Calculated properties

Formula & Symmetry & Functional & Result & experiment \\
\hline
Al$_2$BiSb (aluminum bismuth antimonide) & I$\bar{4}$2d & optB86b-vdW & ρ$_{calc}$ 5.15 g/cm^3 & - \\
trivanadium heptoxide (V$_3$O$_7$) & C2/c & r²SCAN+U & ρ$_{calc}$ 3.59 g/cm^3; ΔE vs. competing phases 1 meV atom⁻¹ & density = 3.58 g/cm³ \\
Dy$_5$Pb$_3$N (dysprosium lead nitride) & P6$_3$/mcm & r²SCAN+rVV10 & ρ$_{calc}$ 10.83 g/cm^3; ΔE vs. competing phases 1 meV atom⁻¹; DOS at the Fermi level 0.23 per eV per atom & - \\
FeCo$_{10}$B$_3$ (iron cobalt boride) & Cmc2$_1$ & r²SCAN & ρ$_{calc}$ 8.40 g/cm^3; ΔE vs. competing phases 85 meV atom⁻¹; cohesive energy of the solid 5.11 eV atom⁻¹; DOS at the Fermi level 0.79 per eV per atom & - \\
theta-Ni2Si & P63/mmc & r²SCAN & ρ$_{calc}$ 7.56 g/cm^3; ΔE vs. competing phases 50 meV atom⁻¹; cohesive energy of the solid 5.14 eV atom⁻¹; DOS at the Fermi level 0.56 per eV per atom & density = 7.91 g/cm³ (θ, hexagonal, high-temperature) \\
ZnBeSe2 & I-42d & r²SCAN & ρ$_{calc}$ 4.88 g/cm^3; ΔE vs. competing phases 10 meV atom⁻¹; cohesive energy of the solid 3.47 eV atom⁻¹ & - \\
Sc-Mg-Co compound Sc$_3$MgCo$_2$ & R$\bar{3}$m & r²SCAN & ρ$_{calc}$ 4.24 g/cm^3; ΔE vs. competing phases 231 meV atom⁻¹; cohesive energy of the solid 3.90 eV atom⁻¹; DOS at the Fermi level 0.52 per eV per atom & - \\
Ge$_3$Se$_4$ & C2/m & r²SCAN+rVV10 & ρ$_{calc}$ 5.60 g/cm^3; ΔE vs. competing phases 107 meV atom⁻¹; cohesive energy of the solid 3.45 eV atom⁻¹; DOS at the Fermi level 0.32 per eV per atom & - \\
Cs$_2$Te$_5$ (cesium telluride) & Cmcm & r²SCAN+rVV10 & ρ$_{calc}$ 5.14 g/cm^3; ΔE vs. competing phases -16 meV atom⁻¹; cohesive energy of the solid 2.70 eV atom⁻¹ & - \\
nickel tellurite (NiTeO$_3$) & Pnma & r²SCAN+U+rVV10 & ρ$_{calc}$ 6.74 g/cm^3; ΔE vs. competing phases 25 meV atom⁻¹ & - \\
V$_3$AsN & Cmcm & GGA-PBEsol & ρ$_{calc}$ 6.94 g/cm^3; ΔE vs. competing phases 25 meV atom⁻¹; DOS at the Fermi level 0.92 per eV per atom & - \\
CuVAs$_2$S$_6$ & P1 & r²SCAN+rVV10 & ρ$_{calc}$ 3.73 g/cm^3; ΔE vs. competing phases 149 meV atom⁻¹; cohesive energy of the solid 3.70 eV atom⁻¹ & - \\
Fe-Co-Ga compound Fe$_5$CoGa$_2$ & Pbam & GGA-PBEsol & ρ$_{calc}$ 8.55 g/cm^3; ΔE vs. competing phases 31 meV atom⁻¹; DOS at the Fermi level 0.62 per eV per atom & - \\
SnTe$_5$ (tin telluride) & P2/m & GGA-PBEsol & ρ$_{calc}$ 6.72 g/cm^3; ΔE vs. competing phases 29 meV atom⁻¹; DOS at the Fermi level 0.46 per eV per atom & - \\
Ni-Cu compound Ni$_3$Cu & I4/mmm & r²SCAN & ρ$_{calc}$ 9.29 g/cm^3; ΔE vs. competing phases 41 meV atom⁻¹; cohesive energy of the solid 4.42 eV atom⁻¹; DOS at the Fermi level 0.84 per eV per atom & - \\
CaI$_4$ (calcium iodide) & P$\bar{1}$ & r²SCAN+rVV10 & ρ$_{calc}$ 4.57 g/cm^3; cohesive energy of the solid 2.66 eV atom⁻¹ & - \\